With r²SCANh, we obtain for double perovskite Sr₂AlTaO₆ (+3% biaxial strain in the (110) plane, other dimensions held) a computed band gap of 4.79 eV.

Calculations on Pb₃Sn₂S₅ [Immm] with HSE06 yield a computed band gap of 0.32 eV.

Calculations on YCuAg [Cmcm] with HSE06 yield a computed band gap of 0.00 eV.

Calculations on Cs₂TlInI₄ [P2/m] with r2SCAN yield a computed band gap of 2.86 eV.

Calculations on Mg₂ZnO₃ [Immm] with HSE06 yield a computed band gap of 4.73 eV.

With HSE06, we obtain for AgCuZnGeSe₄ [I-4] (on the lattice of AgCuZnSnSe4) a computed band gap of 0.92 eV.

With r2SCAN, we obtain for ordered InAs₀.₂₅P₀.₇₅ [Pm-3m] (-1% uniaxial strain along [110]) a computed band gap of 0.00 eV.

Calculations on RbAu₂PS₄ [I222] (on the lattice of RbAu2PSe4) with HISS+SOC yield a computed band gap of 2.97 eV.

Calculations on SrN₃F [P2₁/m] with DD-r²SCANH yield a computed band gap of 7.60 eV.

With r2SCAN, we obtain for MgGa₂SnN₄ [Pmm2] a computed band gap of 0.89 eV.

With PBE0, we obtain for InB₄NAs₄ [R3m] (+2.4% biaxial strain in the (10-10) plane) a computed band gap of 1.29 eV.

With rev-vdW-DF2, we obtain for SnC2N2Se2 [P-1] a computed band gap of 2.10 eV.

Calculations on Cu3S2 [R32] (on the lattice of Pd3S2) with LDA yield a computed band gap of 0.00 eV.

With r2SCAN, we obtain for ordered Cd₀.₈Hg₀.₂S [I-4] a computed band gap of 1.16 eV.

With GLLB-SC, we obtain for Mg₂HgZnSe₄ [I-42m] a computed band gap of 2.28 eV.

Calculations on CuPd₂Sn [P4/mmm] with PBEsol yield a computed band gap of 0.00 eV.